First-principles data

compound; symmetry; case; theory; result
orthorhombic SrCO3; Ama2, no. 40; B-for-C substitution (B_C), substitution level 1/6; r2SCAN meta-GGA; "a-axis lattice constant 8.888 angstrom; lattice parameter b 6.784 angstrom; unit-cell parameter c 4.675 angstrom; mean distance between the dopant and its 3 nearest neighbours 1.356 angstrom; lattice volume change on a per-atom basis 0.467 %"
AgHS; C2/m; Se substituting for S, 1 in 16; r2SCAN meta-GGA; "a-axis lattice constant 7.636 angstrom; lattice parameter b 4.400 angstrom; unit-cell parameter c 6.130 angstrom; mean separation between the doped site and its nearest neighbour (NN) 1.472 angstrom; lattice volume change on a per-atom basis 0.629 %"
cubic Ag7Cu; Fm-3m, no. 225; -; r2SCAN meta-GGA; a-axis lattice constant 8.101 angstrom
Mn2B; I4/mcm; Fe substituting for Mn, 1 in 16; GGA-PBEsol; "a-axis lattice constant 5.011 angstrom; unit-cell parameter c 4.059 angstrom; mean distance between the dopant and its 15 nearest neighbours 2.441 angstrom; lattice volume change on a per-atom basis -0.055 %"
tetragonal SrMg2In9; P4/mmm, no. 123; -; r2SCAN meta-GGA; "a-axis lattice constant 4.670 angstrom; unit-cell parameter c 14.02 angstrom"
triclinic In6N2PAs3; P1, no. 1; -; r2SCAN meta-GGA; "a-axis lattice constant 4.004 angstrom; lattice parameter b 7.035 angstrom; unit-cell parameter c 10.67 angstrom"
BaSr2Zn; P4/mmm; -; r2SCAN meta-GGA; "a-axis lattice constant 4.020 angstrom; unit-cell parameter c 10.87 angstrom; crystal density 3.574 g/cm³; mean nearest-neighbour distance 3.548 angstrom; shortest nearest-neighbor distance 3.391 angstrom"
W3MoS7Te; P3m1; As substituting for S (site 2 of 7), 1 in 28; rVV10; "a-axis lattice constant 3.268 angstrom; unit-cell parameter c 25.28 angstrom; mean distance between the dopant and its 3 nearest neighbours 2.576 angstrom; lattice volume change on a per-atom basis 0.162 %"
monoclinic Cu2BiO4; C2/c, no. 15; Si-for-Bi substitution (Si_Bi), substitution level 1/4; r2SCAN meta-GGA; "a-axis lattice constant 8.142 angstrom; lattice parameter b 9.865 angstrom; unit-cell parameter c 5.525 angstrom; mean distance between the dopant and its 8 nearest neighbours 2.097 angstrom; lattice volume change on a per-atom basis -5.279 %"
trigonal Hf3CrAl2C2; P3m1, no. 156; N-for-C substitution (N_C) (next to 3 Cr and 3 Hf), substitution level 1/8; r2SCAN meta-GGA; "a-axis lattice constant 3.198 angstrom; unit-cell parameter c 13.91 angstrom; mean distance between the dopant and its 6 nearest neighbours 2.156 angstrom; lattice volume change on a per-atom basis -0.381 %"
rhombohedral Ti2Fe3Ge2; R3m, no. 160; -; GGA-PBEsol; "a-axis lattice constant 4.034 angstrom; unit-cell parameter c 19.36 angstrom"
hexagonal Pt2Sn3; P63/mmc, no. 194; Ag-for-Pt substitution (Ag_Pt), 25% Ag doping; r2SCAN meta-GGA; "a-axis lattice constant 4.422 angstrom; unit-cell parameter c 13.19 angstrom; mean distance between the dopant and its 8 nearest neighbours 2.909 angstrom; lattice volume change on a per-atom basis 3.420 %"
wolframite-type ScNbO4; P2/c, no. 13; Cu-for-Nb substitution (Cu_Nb), substitution level 1/4; HSE06 hybrid DFT; "a-axis lattice constant 4.784 angstrom; lattice parameter b 5.559 angstrom; unit-cell parameter c 5.063 angstrom; mean distance between the dopant and its 6 nearest neighbours 1.887 angstrom; lattice volume change on a per-atom basis -3.030 %"
Ti5Ge3; P63/mcm; Fe substituting for Ti (8-fold site), 1 in 20; r2SCAN meta-GGA; "a-axis lattice constant 7.523 angstrom; unit-cell parameter c 5.184 angstrom; mean distance between the dopant and its 8 nearest neighbours 2.621 angstrom; lattice volume change on a per-atom basis -0.915 %"
tetragonal BaSrBiF2; I4mm, no. 107; -; GGA-PBEsol; "a-axis lattice constant 4.132 angstrom; unit-cell parameter c 14.82 angstrom"
Sb6S4Te5; C2/m; -; HSE06+D3; "a-axis lattice constant 21.17 angstrom; lattice parameter b 4.094 angstrom; unit-cell parameter c 10.29 angstrom; crystal density 5.712 g/cm³; mean nearest-neighbour distance 2.752 angstrom; cell angle beta (conventional cell) 102.5 degrees"